Relaxed structures from a DFT study of an As vacancy near the interface of HfO2 on GaAs(110)

They can include metastable forms and reference structures, such as a clean host or a free molecule. Learned potentials proposed many of the starting structures, and made any amorphous part.

A periodic cell (As47Ga48H4Hf39O78, charge -1), relaxed in HSE06:
216
Lattice="11.3358 0 0 0 12.0234 0 -0.0142 0.5917 27.5038" pbc="T T T"
As 7.052 0.145 0.04
Ga 8.218 2.299 0.127
As 1.257 0.133 0.319
As 6.902 4.404 0.276
As 1.341 4.074 0.446
Ga 2.844 2.076 0.456
Ga 8.703 10.403 0.503
Ga 8.506 6.194 0.629
Ga 2.674 10.18 0.581
As 1.301 8.107 0.723
As 7.335 8.352 0.661
Ga 2.65 6.058 0.807
As 9.824 2.223 2.211
Ga 5.855 0.239 2.255
Ga 0.03 0.278 2.433
As 4.301 2.171 2.444
Ga 5.664 4.229 2.414
As 4.309 10.295 2.399
Ga 11.312 4.14 2.473
As 4.325 6.27 2.53
Ga 5.718 8.304 2.543
As 9.959 6.2 2.56
As 9.964 10.305 2.584
Ga 11.265 8.258 2.717
Ga 8.536 2.213 4.338
As 7.075 0.245 4.417
As 1.455 4.225 4.427
As 7.114 4.224 4.389
Ga 2.874 10.313 4.448
As 1.432 0.285 4.474
Ga 2.911 2.235 4.48
Ga 8.486 6.239 4.515
Ga 2.846 6.266 4.524
As 7.129 8.289 4.538
As 1.447 8.294 4.595
Ga 8.531 10.329 4.575
As 9.917 2.248 6.399
Ga 0.024 4.242 6.431
Ga 5.719 4.244 6.396
Ga 5.695 0.271 6.474
As 4.29 2.271 6.487
As 4.278 6.254 6.506
As 9.94 6.263 6.479
Ga 5.661 8.283 6.509
As 4.251 10.296 6.477
Ga 0.125 0.342 6.591
Ga 11.295 8.318 6.573
As 9.934 10.379 6.605
Ga 8.45 2.216 8.406
As 7.071 4.242 8.424
As 1.475 4.29 8.397
Ga 8.501 6.239 8.475
Ga 2.811 6.332 8.507
As 1.406 8.323 8.526
As 7.1 8.276 8.497
Ga 2.817 10.348 8.505
As 6.89 0.308 8.614
As 1.631 0.474 8.617
Ga 8.431 10.345 8.603
Ga 3.279 2.606 8.734
Ga 5.224 3.994 10.094
As 9.967 2.223 10.356
Ga 0.105 4.197 10.398
Ga 0.075 0.232 10.549
As 4.236 6.24 10.495
As 9.92 6.157 10.466
Ga 0.006 8.157 10.543
Ga 5.652 8.245 10.473
As 4.167 10.194 10.524
As 9.994 10.218 10.528
Ga 5.212 0.415 10.706
Ga 8.41 2.268 12.231
As 1.715 3.93 12.248
As 6.795 4.086 12.236
As 7.23 12.158 12.174
Ga 3.304 1.748 12.332
Ga 8.273 6.09 12.3
As 7.023 8.186 12.475
Ga 2.684 10.092 12.512
Ga 8.546 10.103 12.497
Ga 2.958 6.034 12.612
As 1.414 8.001 12.576
As 1.404 12.168 12.647
Ga 0.107 4.34 14.047
Ga 5.731 12.049 13.98
As 10.006 2.267 14.149
As 9.677 6.053 14.311
Ga 11.105 8.081 14.38
As 4.153 10.192 14.411
Ga 5.688 4.088 14.471
Ga 5.623 8.199 14.517
As 4.341 1.99 14.575
Ga 11.148 12.177 14.603
As 4.286 6.121 14.738
As 9.799 10.139 14.672
H 9.055 2.38 15.326
O 1.135 4.989 15.401
O 6.503 11.573 15.632
H 6.573 8.402 15.748
O 7.021 4.087 15.93
O 0.367 7.946 16.282
O 0.082 0.712 16.507
Hf 4.375 11.896 16.605
Hf 8.331 5.565 16.69
Hf 1.573 6.213 16.768
O 8.663 7.858 17.176
O 9.057 3.781 17.293
Hf 10.233 9.033 17.298
O 6.538 6.256 17.42
Hf 7.23 11.569 17.413
O 3.095 1.171 17.469
O 5.879 1.163 17.451
O 2.735 10.736 17.479
Hf 10.395 2.299 17.619
Hf 6.925 2.841 17.603
O 3.227 7.466 17.613
O 8.55 1.277 17.713
O 2.897 4.887 17.679
O 5.369 10.495 17.81
O 8.984 10.625 17.828
O 5.1 3.753 17.854
O 0.268 5.529 18.039
Hf 4.634 5.921 17.974
Hf 1.307 12.185 18.05
O 1.089 2.452 18.196
Hf 3.208 3.005 18.375
Hf 3.697 9.271 18.469
O 8.734 5.923 18.705
O 0.073 10.41 18.665
Hf 7.425 7.529 18.889
O 10.619 7.927 19.046
O 10.833 0.935 19.128
O 5.269 7.721 19.205
O 7.273 11.781 19.513
Hf 10.558 5.913 19.614
Hf 9.341 11.703 19.586
O 7.16 3.204 19.651
O 10.426 3.463 19.668
O 7.634 9.244 19.835
O 2.151 9.051 19.858
O 1.939 0.674 19.981
O 4.339 2.135 20.043
O 2.251 3.747 20.043
O 4.906 5.216 19.968
O 4.194 10.341 20.218
Hf 0.723 2.408 20.423
Hf 0.159 9.143 20.354
Hf 6.27 10.46 20.634
O 7.249 6.799 20.801
Hf 8.78 3.392 20.916
O 8.955 1.254 20.973
Hf 5.53 3.449 20.951
O 0.666 6.373 21.035
O 10.121 10.588 21.07
Hf 3.49 0.586 21.243
O 9.407 5.284 21.212
Hf 5.26 6.79 21.232
O 3.292 7.059 21.448
Hf 2.264 5.159 21.556
O 5.419 12.094 21.602
O 10.049 8.044 21.685
Hf 3.119 9.155 21.738
O 5.286 8.814 21.867
O 0.174 1.284 22.084
O 0.903 3.687 22.111
O 7.221 4.325 22.104
O 4.111 4.27 22.238
O 1.136 8.914 22.219
O 7.522 10.829 22.334
O 2.897 1.861 22.593
Hf 8.179 6.257 22.56
O 3.052 11.056 22.563
O 5.932 2.311 22.703
Hf 9.203 9.578 22.739
O 9.319 2.991 22.846
Hf 9.679 0.906 22.866
Hf 0.199 7.246 23.057
O 5.879 6.507 23.161
O 7.75 8.261 23.32
O 1.775 5.892 23.376
Hf 6.262 12.267 23.388
O 9.988 6.057 23.612
Hf 0.964 2.411 23.741
O 10.034 11.151 23.797
Hf 5.812 8.647 23.895
O 3.534 8.836 23.946
O 7.913 1.135 24.033
Hf 4.229 3.042 23.955
Hf 7.602 3.181 24.004
O 10.258 8.604 24.183
O 5.539 10.602 24.291
O 4.601 0.952 24.479
O 7.815 5.32 24.462
O 10.725 1.454 24.609
Hf 3.423 11.382 24.551
O 1.724 12.441 24.672
O 2.43 3.227 24.83
O 4.01 5.049 24.783
O 0.186 4.242 24.909
O 5.923 3.541 25.002
Hf 5.824 5.687 25.18
O 0.89 7.29 25.163
Hf 2.035 5.261 25.289
O 0.955 9.884 25.334
Hf 9.813 5.101 25.375
Hf 11.308 11.681 25.406
O 5.715 7.625 25.545
Hf 2.549 8.551 25.675
O 8.813 3.387 25.785
Hf 10.736 8.589 26.087
O 3.417 10.33 26.309
O 3.118 6.786 26.42
O 9.738 6.8 26.561
O 10.014 10.445 26.608
H 3.89 2.647 26.802
H 6.415 8.918 26.973

A periodic cell (As47Ga48H4Hf39O78, charge -2, net moment 1 μB), relaxed in HSE06:
216
Lattice="11.3358 0 0 0 12.0234 0 -0.0142 0.5917 27.5038" pbc="T T T"
As 7.08 0.125 0.001
Ga 8.247 2.277 0.139
As 1.27 0.113 0.317
As 6.924 4.383 0.277
As 1.349 4.05 0.445
Ga 2.865 2.056 0.468
Ga 8.72 10.39 0.508
Ga 8.531 6.169 0.649
Ga 2.691 10.166 0.587
As 1.313 8.087 0.714
As 7.365 8.327 0.665
Ga 2.66 6.034 0.809
Ga 5.88 0.207 2.215
As 9.852 2.189 2.209
Ga 5.688 4.173 2.425
As 4.338 10.256 2.388
Ga 0.066 0.245 2.451
As 4.317 2.123 2.456
Ga 0.021 4.091 2.51
As 4.347 6.215 2.517
Ga 5.731 8.251 2.536
As 9.984 6.143 2.575
As 9.991 10.268 2.574
Ga 11.277 8.211 2.721
Ga 8.558 2.168 4.339
As 7.105 0.186 4.359
As 7.107 4.154 4.42
Ga 2.889 10.271 4.439
As 1.469 0.25 4.479
As 1.508 4.14 4.455
Ga 2.876 6.184 4.522
Ga 8.507 6.153 4.538
As 7.14 8.209 4.529
Ga 8.533 10.249 4.548
Ga 3.027 2.168 4.589
As 1.501 8.224 4.56
Ga 5.641 0.283 6.349
As 9.988 2.193 6.364
Ga 5.645 4.087 6.417
Ga 0.152 4.158 6.534
As 4.291 6.17 6.513
As 10.006 6.169 6.473
Ga 0.026 8.21 6.536
Ga 5.643 8.216 6.485
As 4.264 10.245 6.461
As 10.003 10.252 6.515
Ga 0.148 0.238 6.609
As 4.177 2.18 6.733
As 7.128 12.194 8.313
Ga 8.53 2.202 8.354
As 7.129 4.219 8.377
Ga 8.534 6.209 8.432
Ga 2.742 10.293 8.446
As 1.66 3.978 8.462
Ga 2.781 6.133 8.495
As 1.446 8.196 8.51
As 7.09 8.213 8.467
Ga 8.545 10.188 8.493
As 1.626 0.427 8.588
Ga 5.542 4.158 10.249
Ga 5.622 12.142 10.235
As 9.985 2.198 10.334
Ga 0.099 4.2 10.287
Ga 4.077 2.184 10.375
As 9.921 6.157 10.445
Ga 5.622 8.23 10.441
Ga 0.05 12.183 10.449
As 4.232 6.228 10.497
Ga 0.027 8.132 10.509
As 4.154 10.192 10.453
As 9.977 10.158 10.509
As 7.217 12.178 12.133
Ga 8.448 2.276 12.197
As 1.461 4.147 12.338
As 6.931 4.164 12.345
Ga 8.33 6.168 12.312
As 6.989 8.209 12.449
Ga 2.788 2.041 12.5
Ga 8.522 10.107 12.466
Ga 2.703 10.2 12.49
Ga 2.942 6.1 12.62
As 1.43 8.09 12.562
As 1.26 12.173 12.66
Ga 5.651 12.079 13.893
Ga 11.265 4.477 14.144
As 9.942 2.311 14.193
As 9.607 6.229 14.386
Ga 11.135 8.177 14.392
As 4.135 10.212 14.409
As 4.286 2.024 14.5
Ga 5.657 4.123 14.477
Ga 5.614 8.219 14.501
Ga 11.061 12.197 14.617
As 9.727 10.161 14.685
As 4.259 6.152 14.756
H 8.888 2.365 15.279
O 1.059 5.005 15.477
O 6.467 11.697 15.579
H 6.563 8.44 15.731
O 6.987 4.114 15.947
O 0.37 8.002 16.306
O 0.046 0.731 16.519
Hf 4.348 11.957 16.572
Hf 8.297 5.598 16.707
Hf 1.548 6.253 16.798
O 8.634 7.903 17.21
O 9.038 3.812 17.296
Hf 10.21 9.072 17.302
O 6.517 6.293 17.433
Hf 7.199 11.603 17.366
O 3.064 1.215 17.452
O 5.845 1.197 17.455
O 2.716 10.78 17.47
Hf 10.37 2.325 17.618
Hf 6.904 2.868 17.611
O 3.223 7.506 17.623
O 8.519 1.307 17.711
O 2.88 4.924 17.696
O 5.351 10.524 17.744
O 8.952 10.662 17.813
O 5.078 3.785 17.862
Hf 4.616 5.955 17.986
Hf 1.282 12.216 18.047
O 0.269 5.577 18.094
O 1.063 2.478 18.199
Hf 3.192 3.036 18.376
Hf 3.69 9.319 18.451
O 8.714 5.953 18.718
O 0.045 10.442 18.659
Hf 7.41 7.564 18.907
O 10.804 0.958 19.13
O 10.603 7.966 19.057
O 5.263 7.755 19.218
O 7.233 11.794 19.482
Hf 10.532 5.963 19.642
Hf 9.304 11.726 19.576
O 7.141 3.23 19.656
O 10.403 3.481 19.674
O 2.139 9.099 19.852
O 7.648 9.272 19.864
O 1.925 0.696 19.977
O 4.329 2.155 20.042
O 2.239 3.761 20.047
O 4.895 5.24 19.978
O 4.203 10.363 20.199
Hf 0.702 2.429 20.42
Hf 0.145 9.186 20.357
Hf 6.268 10.484 20.645
O 7.237 6.821 20.816
Hf 8.764 3.408 20.92
O 8.921 1.267 20.97
Hf 5.515 3.468 20.962
O 0.654 6.386 21.056
O 10.102 10.621 21.069
Hf 3.479 0.608 21.238
O 9.388 5.301 21.225
Hf 5.249 6.813 21.24
O 3.277 7.078 21.443
Hf 2.253 5.171 21.562
O 5.406 12.109 21.61
O 10.046 8.065 21.681
Hf 3.11 9.173 21.727
O 5.273 8.834 21.871
O 0.157 1.297 22.075
O 0.889 3.7 22.11
O 7.207 4.338 22.114
O 4.096 4.282 22.245
O 1.129 8.931 22.215
O 7.52 10.857 22.334
O 3.042 11.069 22.548
O 2.885 1.876 22.588
Hf 8.16 6.27 22.575
O 5.915 2.322 22.703
Hf 9.193 9.589 22.741
O 9.311 2.997 22.842
Hf 9.667 0.907 22.858
Hf 0.195 7.26 23.06
O 5.865 6.519 23.167
O 7.735 8.279 23.326
O 1.773 5.901 23.381
Hf 6.25 12.282 23.395
O 9.978 6.073 23.614
Hf 0.951 2.419 23.738
O 10.026 11.157 23.794
Hf 5.791 8.652 23.904
O 3.524 8.854 23.943
O 7.906 1.145 24.03
Hf 4.222 3.045 23.964
Hf 7.604 3.189 24.016
O 10.253 8.614 24.182
O 5.533 10.61 24.287
O 4.584 0.953 24.478
O 7.804 5.334 24.472
Hf 3.409 11.375 24.546
O 10.718 1.454 24.602
O 1.719 12.445 24.657
O 2.419 3.229 24.828
O 4.008 5.042 24.791
O 0.179 4.247 24.899
O 5.921 3.541 25.005
Hf 5.818 5.686 25.202
O 0.887 7.295 25.159
Hf 2.032 5.26 25.297
O 0.961 9.89 25.323
Hf 9.811 5.107 25.376
Hf 11.309 11.683 25.406
O 5.697 7.627 25.551
Hf 2.547 8.55 25.684
O 8.819 3.388 25.769
Hf 10.74 8.588 26.089
O 3.425 10.326 26.301
O 3.117 6.778 26.409
O 9.752 6.799 26.562
O 10.026 10.443 26.598
H 3.895 2.631 26.794
H 6.461 8.88 26.966

A periodic cell (As47Ga48H4Hf39O78, charge -3), relaxed in HSE06:
216
Lattice="11.3358 0 0 0 12.0234 0 -0.0142 0.5917 27.5038" pbc="T T T"
Ga 8.23 2.276 0.121
As 1.237 0.105 0.296
As 6.902 4.379 0.279
Ga 2.826 2.051 0.417
As 1.304 4.047 0.417
Ga 8.697 10.381 0.482
Ga 8.505 6.173 0.633
Ga 2.661 10.16 0.58
As 1.284 8.083 0.711
As 7.329 8.326 0.654
Ga 2.622 6.027 0.797
Ga 5.854 0.191 2.202
As 9.808 2.186 2.197
Ga 0.012 0.231 2.413
As 4.288 2.12 2.385
Ga 5.654 4.178 2.423
As 4.3 10.253 2.381
Ga 11.303 4.097 2.477
As 4.301 6.21 2.51
Ga 5.684 8.244 2.521
As 9.938 6.149 2.571
As 9.947 10.252 2.558
Ga 11.251 8.208 2.72
Ga 8.5 2.156 4.328
As 1.415 0.219 4.428
As 7.056 0.175 4.355
Ga 2.917 2.164 4.435
As 7.055 4.15 4.434
As 1.452 4.16 4.42
Ga 2.842 6.195 4.525
Ga 8.448 6.162 4.53
As 7.069 8.199 4.516
Ga 8.469 10.225 4.521
Ga 2.875 10.258 4.451
As 1.457 8.229 4.575
As 9.909 2.192 6.349
As 4.258 2.149 6.438
Ga 0.009 4.184 6.436
Ga 5.755 0.19 6.476
Ga 11.299 0.173 6.454
Ga 5.655 4.162 6.496
As 4.259 6.19 6.518
As 9.921 6.203 6.476
Ga 5.638 8.235 6.532
As 4.237 10.246 6.478
As 9.869 10.207 6.521
Ga 11.32 8.222 6.565
Ga 8.444 2.111 8.359
As 1.459 4.136 8.398
Ga 2.857 2.056 8.468
As 7.121 4.203 8.453
Ga 8.471 6.236 8.477
As 1.428 8.176 8.533
As 7.053 8.26 8.527
Ga 8.405 10.339 8.539
As 1.342 12.159 8.458
As 6.899 0.251 8.612
Ga 2.838 6.163 8.556
Ga 2.838 10.207 8.566
As 9.927 2.206 10.357
Ga 0.045 4.173 10.386
Ga 4.126 2.219 10.503
Ga 5.652 4.102 10.452
As 4.302 6.213 10.538
As 9.913 6.173 10.466
Ga 0.002 8.164 10.541
Ga 5.509 8.389 10.49
As 9.931 10.179 10.528
As 4.264 10.508 10.5
Ga 11.318 12.216 10.547
As 7.106 12.204 11.984
Ga 8.433 2.175 12.298
As 1.533 4.085 12.346
Ga 8.352 6.247 12.37
Ga 2.749 10.178 12.4
As 7.068 4.197 12.462
As 6.987 8.268 12.459
Ga 8.452 10.249 12.507
Ga 2.959 1.98 12.609
Ga 2.94 6.099 12.616
As 1.441 8.091 12.568
As 1.321 12.171 12.674
Ga 5.709 12.095 13.878
Ga 11.316 4.472 14.138
As 10.013 2.307 14.253
As 9.67 6.239 14.414
Ga 11.174 8.191 14.404
As 4.117 10.249 14.4
Ga 5.688 4.143 14.505
Ga 5.617 8.269 14.512
As 4.352 2.036 14.648
Ga 11.108 12.169 14.611
As 9.754 10.156 14.707
As 4.276 6.174 14.765
H 8.936 2.366 15.32
O 1.107 5.009 15.471
O 6.489 11.663 15.598
H 6.539 8.465 15.773
O 7.028 4.125 15.984
O 0.429 8.011 16.328
O 0.109 0.689 16.527
Hf 4.394 11.949 16.562
Hf 8.343 5.587 16.714
Hf 1.601 6.261 16.783
O 8.674 7.903 17.217
O 9.091 3.804 17.311
Hf 10.25 9.074 17.294
O 6.56 6.299 17.446
Hf 7.232 11.586 17.371
O 3.117 1.18 17.512
O 5.905 1.185 17.478
O 2.746 10.758 17.473
Hf 10.423 2.3 17.559
Hf 6.952 2.858 17.622
O 3.266 7.502 17.64
O 8.575 1.29 17.715
O 2.927 4.918 17.684
O 5.394 10.516 17.782
O 8.983 10.645 17.839
O 5.128 3.779 17.893
Hf 4.656 5.953 17.979
O 0.327 5.589 18.095
Hf 1.331 12.2 18.058
O 1.103 2.483 18.186
Hf 3.233 3.032 18.365
Hf 3.725 9.32 18.454
O 8.753 5.949 18.727
O 0.076 10.449 18.673
Hf 7.456 7.565 18.905
O 10.844 0.98 19.122
O 10.636 7.962 19.062
O 5.301 7.758 19.228
O 7.277 11.799 19.497
Hf 10.574 5.947 19.635
Hf 9.348 11.743 19.563
O 7.179 3.23 19.667
O 10.452 3.517 19.695
O 2.164 9.094 19.859
O 7.667 9.262 19.893
O 1.943 0.69 19.996
O 2.278 3.763 20.039
O 4.911 5.243 19.99
O 4.358 2.152 20.057
O 4.216 10.375 20.209
Hf 0.733 2.438 20.404
Hf 0.167 9.186 20.353
Hf 6.291 10.495 20.631
O 7.266 6.812 20.816
Hf 8.804 3.419 20.919
O 8.954 1.282 20.966
Hf 5.543 3.473 20.958
O 0.681 6.383 21.062
O 10.122 10.628 21.067
Hf 3.504 0.604 21.239
O 9.416 5.313 21.236
Hf 5.278 6.831 21.224
O 3.304 7.08 21.45
Hf 2.29 5.171 21.555
O 5.43 12.108 21.619
O 10.065 8.067 21.679
Hf 3.127 9.175 21.726
O 5.289 8.844 21.877
O 0.177 1.306 22.068
O 0.929 3.703 22.106
O 7.233 4.337 22.119
O 1.148 8.932 22.22
O 4.116 4.268 22.253
O 7.536 10.86 22.34
O 2.906 1.865 22.599
Hf 8.181 6.27 22.575
O 3.064 11.067 22.557
O 5.942 2.321 22.709
Hf 9.206 9.593 22.726
Hf 9.686 0.911 22.848
O 9.336 3.003 22.848
Hf 0.209 7.258 23.049
O 5.885 6.52 23.161
O 7.751 8.282 23.326
O 1.799 5.908 23.377
Hf 6.273 12.277 23.401
O 9.994 6.078 23.624
Hf 0.97 2.417 23.724
O 10.04 11.158 23.783
Hf 5.81 8.652 23.901
O 7.929 1.146 24.029
Hf 4.239 3.039 23.964
Hf 7.615 3.189 24.001
O 3.536 8.858 23.952
O 10.262 8.618 24.171
O 5.554 10.606 24.302
O 4.604 0.95 24.483
O 7.822 5.329 24.474
Hf 3.43 11.372 24.548
O 10.737 1.453 24.595
O 1.733 12.433 24.661
O 2.432 3.231 24.819
O 4.022 5.042 24.796
O 0.192 4.242 24.88
O 5.938 3.541 25.005
Hf 5.833 5.684 25.189
O 0.886 7.29 25.156
Hf 2.04 5.26 25.281
O 0.96 9.882 25.327
Hf 9.829 5.1 25.376
Hf 11.315 11.679 25.393
O 5.703 7.622 25.547
Hf 2.545 8.549 25.677
O 8.829 3.388 25.777
Hf 10.731 8.585 26.076
O 3.418 10.323 26.308
O 3.11 6.778 26.413
O 9.739 6.8 26.558
O 10.01 10.438 26.581
H 3.857 2.614 26.747
H 6.421 8.878 26.959
As 7.045 0.713 27.488

A periodic cell (As47Ga48H4Hf39O78, net moment 1 μB), relaxed in HSE06:
216
Lattice="11.3358 0 0 0 12.0234 0 -0.0142 0.5917 27.5038" pbc="T T T"
As 7.073 0.121 0.008
Ga 8.231 2.278 0.116
As 1.282 0.117 0.315
As 6.922 4.384 0.279
Ga 2.869 2.058 0.467
As 1.371 4.052 0.452
Ga 8.721 10.386 0.495
Ga 8.531 6.17 0.639
Ga 2.693 10.164 0.58
As 1.322 8.089 0.72
As 7.366 8.327 0.66
Ga 2.671 6.042 0.806
Ga 5.88 0.206 2.215
As 9.85 2.194 2.197
Ga 0.056 0.25 2.422
Ga 5.692 4.194 2.415
As 4.341 10.26 2.387
As 4.332 2.136 2.457
Ga 0.01 4.103 2.474
As 4.361 6.236 2.517
Ga 5.749 8.268 2.531
As 9.99 6.159 2.566
As 9.996 10.273 2.566
Ga 11.288 8.222 2.708
Ga 8.564 2.18 4.314
As 7.121 0.197 4.358
As 1.501 4.18 4.428
As 7.135 4.181 4.399
Ga 2.902 10.266 4.426
As 1.47 0.242 4.459
Ga 2.951 2.188 4.503
Ga 2.893 6.215 4.504
Ga 8.522 6.185 4.518
As 7.162 8.238 4.527
Ga 8.564 10.274 4.543
As 1.495 8.235 4.566
Ga 5.728 0.207 6.375
As 9.975 2.213 6.358
Ga 0.096 4.188 6.439
Ga 5.737 4.193 6.407
As 4.332 2.206 6.532
As 4.304 6.204 6.504
As 9.977 6.193 6.489
Ga 0.022 8.232 6.534
Ga 5.686 8.232 6.484
As 4.276 10.245 6.456
As 10.024 10.289 6.534
Ga 0.154 0.288 6.555
Ga 8.517 2.195 8.339
As 1.557 4.181 8.423
As 7.078 4.176 8.443
As 7.12 12.199 8.379
Ga 8.504 6.187 8.464
Ga 2.84 6.259 8.504
As 7.115 8.224 8.476
As 1.441 8.254 8.51
Ga 8.563 10.211 8.511
Ga 2.831 10.287 8.473
As 1.637 0.404 8.601
Ga 3.353 2.417 8.824
Ga 5.273 3.945 10.176
Ga 5.535 0.282 10.28
As 9.955 2.201 10.34
Ga 0.056 4.18 10.323
Ga 5.649 8.231 10.445
As 4.25 6.204 10.503
As 9.927 6.159 10.454
Ga 0.042 8.143 10.522
As 4.195 10.217 10.486
As 10.025 10.187 10.508
Ga 0.059 12.246 10.501
As 7.218 12.164 12.126
Ga 8.415 2.264 12.223
As 6.83 4.1 12.256
As 1.524 4.181 12.315
Ga 8.277 6.117 12.279
As 7.022 8.207 12.437
Ga 8.552 10.119 12.46
Ga 2.739 10.172 12.503
Ga 2.992 6.157 12.636
As 1.424 8.093 12.575
As 1.291 12.161 12.682
Ga 2.614 2.129 13.021
Ga 5.677 11.997 13.899
Ga 11.285 4.478 14.137
As 9.955 2.327 14.171
As 9.592 6.19 14.347
Ga 11.114 8.158 14.398
As 4.135 10.185 14.436
As 4.414 2.032 14.544
Ga 5.709 4.18 14.469
Ga 5.657 8.219 14.496
As 9.725 10.16 14.682
Ga 11.031 12.207 14.657
As 4.29 6.169 14.752
H 8.945 2.436 15.29
O 1.111 5.034 15.423
O 6.458 11.681 15.595
H 6.612 8.444 15.716
O 7.001 4.117 15.932
O 0.352 7.985 16.289
O 0.048 0.739 16.514
Hf 4.36 11.929 16.619
Hf 8.304 5.61 16.723
Hf 1.541 6.243 16.81
O 8.641 7.883 17.202
O 9.029 3.814 17.306
Hf 10.215 9.057 17.323
O 3.061 1.21 17.433
O 6.513 6.286 17.431
Hf 7.221 11.611 17.382
O 5.845 1.193 17.464
O 2.726 10.769 17.487
Hf 6.903 2.87 17.614
O 3.209 7.487 17.625
O 8.516 1.311 17.689
Hf 10.367 2.337 17.655
O 2.875 4.912 17.69
O 5.36 10.515 17.771
O 8.966 10.657 17.811
O 5.076 3.782 17.853
Hf 4.615 5.942 18.002
O 0.226 5.542 18.052
Hf 1.282 12.208 18.054
O 1.065 2.466 18.203
Hf 3.19 3.024 18.382
Hf 3.688 9.296 18.474
O 8.708 5.953 18.73
O 0.053 10.426 18.666
Hf 7.403 7.561 18.918
O 10.804 0.942 19.132
O 10.616 7.947 19.053
O 5.257 7.749 19.218
O 7.247 11.79 19.484
Hf 10.534 5.942 19.64
Hf 9.315 11.704 19.598
O 7.143 3.22 19.655
O 10.404 3.464 19.671
O 2.144 9.079 19.861
O 7.656 9.272 19.856
O 1.931 0.691 19.974
O 4.327 2.151 20.038
O 2.234 3.758 20.047
O 4.898 5.233 19.976
O 4.2 10.356 20.212
Hf 0.708 2.417 20.436
Hf 0.153 9.163 20.368
Hf 6.269 10.478 20.645
O 7.234 6.82 20.819
Hf 8.762 3.398 20.928
O 8.931 1.255 20.976
Hf 5.516 3.458 20.963
O 0.658 6.382 21.043
O 10.115 10.603 21.079
Hf 3.483 0.598 21.242
O 9.392 5.29 21.221
Hf 5.246 6.798 21.256
O 3.279 7.07 21.449
Hf 2.253 5.165 21.564
O 5.414 12.109 21.603
O 10.048 8.054 21.685
Hf 3.115 9.166 21.741
O 5.281 8.824 21.873
O 0.162 1.288 22.086
O 0.89 3.692 22.116
O 7.208 4.335 22.111
O 4.101 4.283 22.241
O 1.133 8.922 22.224
O 7.522 10.847 22.334
O 2.889 1.873 22.588
Hf 8.166 6.264 22.576
O 3.048 11.066 22.558
O 5.92 2.32 22.706
Hf 9.196 9.582 22.747
O 9.309 2.994 22.849
Hf 9.668 0.906 22.871
Hf 0.195 7.252 23.064
O 5.869 6.513 23.176
O 7.742 8.27 23.329
O 1.768 5.894 23.381
Hf 6.253 12.277 23.394
O 9.981 6.063 23.614
Hf 0.956 2.413 23.748
O 10.028 11.152 23.801
Hf 5.802 8.653 23.907
O 3.531 8.844 23.943
O 7.905 1.141 24.038
Hf 4.223 3.045 23.963
Hf 7.595 3.186 24.014
O 10.256 8.605 24.187
O 5.534 10.609 24.29
O 4.59 0.955 24.481
O 7.805 5.326 24.472
O 10.719 1.452 24.612
Hf 3.416 11.38 24.552
O 1.72 12.444 24.665
O 2.424 3.224 24.838
O 4.006 5.045 24.783
O 0.182 4.243 24.912
O 5.918 3.542 25.011
Hf 5.815 5.689 25.196
O 0.892 7.29 25.165
Hf 2.033 5.258 25.294
O 0.965 9.883 25.333
Hf 9.81 5.101 25.374
Hf 11.31 11.677 25.404
O 5.702 7.629 25.555
Hf 2.556 8.546 25.677
O 8.814 3.382 25.778
Hf 10.746 8.582 26.089
O 3.428 10.323 26.307
O 3.123 6.777 26.416
O 9.755 6.79 26.567
O 10.029 10.439 26.607
H 3.918 2.635 26.815
H 6.447 8.874 26.971
